LaRhPtAl2 [P4/nmm], (100) surface, 8.7 Å film | DFT (r2SCAN) | surface energy γ 1.49 J m-2
HfZr₂Ti₅N₈ [No. 160] | r2SCAN+D3(BJ)-ATM | density of electronic states g(E) within roughly 0.4 eV on either side of the Fermi level 0.392 states/eV per atom
Sr₄CuPd₃ [No. 6] | DFT (r2SCAN) (remark: doubtful: it includes the strain energy of another functional's geometry) | mixing energy relative to SrCu and SrPd in the R-3m structure -40.48 meV atom⁻¹
Ru₂IrCo₂ [No. 8] | DFT (PBEsol) | net magnetic moment μ 0.43 μ_B/atom
(100) WTiSi₂ surface [No. 31], 4.0 Å thick film | DFT (r2SCAN) | mean nearest-neighbor separation 2.505 Å | height difference between the highest and lowest nuclei in the film 2.380 Å | shortest nearest-neighbor distance 2.504 Å
Ag5Cu3 [C2/m], (100) surface, 9.0 Å film | DFT (LDA) | density of electronic states g(E) within roughly 0.2 eV on either side of the Fermi level 0.297 states/eV per atom
Ba₂LaRuO₆ [No. 148], ruthenium-site vanadium, on 1 of 4 sublattice sites | hybrid DFT (HSE06) (remark: not the ground state) | computed width of the largest electronic gap close to EF 2.315 eV | computed HOMO-LUMO energy gap ΔEHL 2.315 eV | net spin magnetization integrated over the cell 9 μB | maximum local spin moment 1.895 μB
TiMoSeTe3 [C2/m], sheet, 1 layer | DFT (r2SCAN) (remark: doubtful) | E_vac − EF 5.21 eV